DFT results

Q: What does revTPSS give for a neutral Hf vacancy in HfZrSe3Te (P3m1) (24-atom cell, from the pure elements) (remark: doubtful: it includes the strain energy of another functional's geometry)?
A: The ΔE_f is 4.63 eV.

Task: estimate the PET-OMat-S (machine-learned potential) result for neutral antisite cobalt on the nickel sublattice in CoNiSi4 (Pmmn) (24-atom host supercell, chemical potentials taken from the elemental phases).
Answer: ΔE_f -0.22 eV